formula & system & method & remark & quadrupole interaction constant C_Q of the ⁷¹Ga nucleus [MHz] & η$_{Q}$ \\
\hline
gallium zinc oxide (amorphous, 2 Ga per 1 Zn) & Ga atom (bonded to 5 O at 1.88 to 2.03 Å), defect-free, quenched sample 3 & DFT (r2SCAN) & such values missed their lab check; a learned potential made the glass; the sign means little, as η is near 1 & -13.5 & 0.92 \\